Simulation summary

1. AgMoO3 (Pm-3m, #221), (211) face: r²SCAN electron work function 4.5 eV
2. CsZr22Si16Te4 (Cmmm, #65), (001) face: r²SCAN electron work function 1.2 eV
3. VRe2 (I4/mmm, #139), (103) face: r²SCAN electron work function 5.0 eV
4. Sc6Al2N (Fm-3m, #225), (110) face: r²SCAN electron work function 3.4 eV
5. Pt4Cu2ZnAl (Cmmm, #65), (001) face: r²SCAN electron work function 4.7 eV
6. Mg2PtCu3 (R-3m, #166), (02-21) face: r²SCAN electron work function 4.1 eV
7. Sc6InGa (P-6m2), (11-22) surface: r²SCAN electron work function 3.0 eV
8. Cu2NiAl (I4/mmm, #139), (112) face, NM calculation: PBEsol electron work function 4.9 eV